Computed values

| Compound | Symmetry | Method | Result |
|---|---|---|---|
| FePd6Sn | P4/mmm | DFT-r2SCAN | density of states at the Fermi energy including spin-orbit interaction 0.55 per eV per atom |
| Ca2MgNi2 | C2/c | DFT-r2SCAN | plasma frequency 3.17 eV; root-mean-square Fermi velocity 4.25 ×10⁵ m/s; λ × ρ_0 22.0 ×10⁻¹⁶ Ω m²; ħω_p,min 2.71 eV; maximum plasma frequency 3.48 eV; product of resistivity and electron mean free path along the most favourable axis 18.2 ×10⁻¹⁶ Ω m² |
| Rb6Te2O9 | C2/c | DFT-r2SCAN | Rb 4p orbital occupancy per atom 6.0; Rb 4p-band center vs. VBM (occupied states) -10.01 eV; Te 5s orbital occupancy per atom 0.7; Te 5s-band center vs. VBM (occupied states) -9.10 eV; Te 5p orbital occupancy per atom 1.4; Te 5p-band center vs. VBM (occupied states) -5.07 eV |
| Mg5IrPd4 | P4/mmm | DFT-r2SCAN | spectral width of the hyperbolic regime 0.00 eV; mean imaginary part of the interband dielectric function from 800 to 2500 nm 31 |